Computed values

Ge7Si3 (space group Cm), Ga substituting for Ge (site 4 of 7), 1 in 21 | PBE | unit-cell parameter a: 6.947 Å | length of lattice vector b: 4.012 Å | c-axis lattice parameter: 16.53 Å | average distance from the impurity site to the 4 nearest atoms: 2.449 Å | volumetric strain based on volume per atom: 0.085 %